Calculated properties

formula, case, method, remark, lower limit of log10 of the uptake rate on Mo(110) over that on hydroxylated Si3N4 at 250 °C, lower limit of log10 of the uptake rate on Mo(110) over that on hydroxylated Si3N4 at 400 °C, lower limit of log10 of the uptake rate on Mo(110) over that on hydroxylated Si3N4 at 550 °C, upper limit of log10 of the uptake rate on Mo(110) over that on hydroxylated Si3N4 at 250 °C, upper limit of log10 of the uptake rate on Mo(110) over that on hydroxylated Si3N4 at 400 °C, upper limit of log10 of the uptake rate on Mo(110) over that on hydroxylated Si3N4 at 550 °C
bare Mo(110) versus β-Si3N4(0001) with 6.0 OH and 6.0 NH per nm², "initial uptake of MoCl5 after the inhibitor acetylacetone (enol) (100 Pa; a full layer wherever it stays), precursor at 10 Pa", transition-state theory on r2SCAN+rVV10 (no better than guessing on published processes), "this method missed its lab check on sticking probabilities; first steps on ideal surfaces, not a film's selectivity; the limits are for a further step that takes 1 s or no time; the slab has a lower form; this approach missed its lab check on selectivity; uptake on Mo(110) is rough; uptake on hydroxylated Si3N4 may be too high", 0.0, -1.7, -3.9, 4.8, 4.8, 4.1